GaAlAs2 (space group P63mc) by DFT (LDA) (remark: doubtful: it includes the strain energy of another functional's geometry) -> ΔHf -0.2 eV/atom
TaTiSi (space group #189) by DFT-r2SCAN -> theoretical density 9.072 g/cm^3, average nearest-neighbor distance ⟨dNN⟩ 2.570 angstrom, unit cell dimension a 6.773 angstrom, unit-cell parameter c 3.551 angstrom, Ti-site bond length averaged over the 4 nearest neighbours 2.520 angstrom
ScSb3Se6 (space group #166) by rev-vdW-DF2 -> mean atomic volume 27 Å3/atom
TiB (space group Pnma), +2.4% biaxial strain in the (010) plane by rVV10 -> average DOS within approximately ±0.2 eV of the Fermi level 0.547 states/eV per atom, strain-induced change in total energy 18.12 meV/atom, avg. in-plane stress (+ = tension) 10.76 GPa
Cd2Mg4Se3Te3 (space group #156) by PET-OMat-S (machine-learned potential) (remark: without LO-TO splitting) -> highest optical phonon frequency at Γ 297 1/cm
Ge6Si3C (space group #119) by DFT-r2SCAN -> mean atomic volume 20 Å3/atom
H8Co3P2O12 (space group #14) by DFT-r2SCAN -> softest optical mode frequency at q = 0 (negative if unstable) 75.61 1/cm
RbCuCoTe2 (space group #119) by DFT-HSE06 -> magnetization M 0.6 Bohr magnetons per atom
Ag4IrNiAl6 (space group #99) by HISS -> computed bandgap energy 0.0 eV
Ca5TaSb3O15 (space group #156) by MACE-MPA-0 (machine-learned potential) (remark: without LO-TO splitting) -> highest optical phonon frequency at Γ 833 1/cm
CuMnPO5 (space group #2) by GW (G₀W₀@HSE06) -> computed bandgap energy 3.8 eV
InAl3P4 (space group Amm2) by evGW0@PBEsol -> computed bandgap energy 2.0 eV
Mg2MoO5 (space group #63), at 15 GPa by BEEF-vdW -> E_onset (α = 10 μm⁻¹) 2.976 eV, reflectance R at λ = 589 nm 20.30 %, 589 nm refractive index 2.640, extinction coefficient k at 589 nm 0.007, 193 nm refractive index 1.369, extinction coefficient k at 193 nm 0.547
Ca2Ti2O5 (space group #123), using the Sr2Ti2O5 cell parameters by DFT-r2SCAN -> average DOS within approximately ±0.2 eV of the Fermi level 0.341 states/eV per atom, Voigt–Reuss–Hill shear modulus 59.30 GPa, isotropic Young's modulus in the Voigt–Reuss–Hill (VRH) scheme 151.2 GPa, c11 243.8 GPa, c12 150.1 GPa, c13 47.46 GPa
Zn2In2GaGe (space group #2), P-1 ordered phase, 67% dissimilar pairs by DFT-r2SCAN -> theoretical density 7.005 g/cm^3, average nearest-neighbor distance ⟨dNN⟩ 2.673 angstrom, unit cell dimension a 5.495 angstrom, b-axis length 6.356 angstrom, unit-cell parameter c 7.464 angstrom
Fe3Co3Pt2 (space group #99) by DFT-r2SCAN -> magnetization M 1.9 Bohr magnetons per atom